Calculated properties

Q: What does PBEsol give for InCr<sub>2</sub> (I4/mmm)?
A: The heat of formation is 0.27 eV/atom.

Q: What does MACE-MPA-0 (machine-learned potential) give for MoWAu10 (C2/m)?
A: The heat of formation is 0.30 eV/atom.

Task: estimate the r2SCAN result for BiAg<sub>3</sub> (Pmmn).
Answer: heat of formation 0.08 eV/atom

Task: estimate the PET-OMat-S+D3(BJ) (machine-learned potential) result for ScPS<sub>2</sub>Se<sub>2</sub> (C2).
Answer: heat of formation -0.80 eV/atom

Task: estimate the SCAN result for AlGa<sub>2</sub>Ta (I-4m2).
Answer: heat of formation -0.31 eV/atom

Q: What does PBEsol give for InB<sub>4</sub>NSb<sub>4</sub> (R3m)?
A: The heat of formation is 0.26 eV/atom.

Q: What does SevenNet-0 (machine-learned potential) give for BiLi<sub>4</sub>Cs<sub>2</sub>Sb (Pmm2)?
A: The heat of formation is -0.51 eV/atom.

Task: estimate the PET-OMat-S (machine-learned potential) result for Co4Ni3Pt3Cu2 (I4/mmm).
Answer: heat of formation -0.08 eV/atom

Task: estimate the SevenNet-l3i5 (machine-learned potential) result for RbGeSbBr<sub>6</sub> (P312).
Answer: heat of formation -0.98 eV/atom

Q: What does r2SCAN give for PdNiCu4 (P4/mmm)?
A: The heat of formation is -0.01 eV/atom.

Q: What does PBEsol give for InBNP (R3m)?
A: The heat of formation is -0.23 eV/atom.

Q: What does HSE06 give for Cd<sub>2</sub>MgS<sub>3</sub> (Immm)?
A: The heat of formation is -0.95 eV/atom.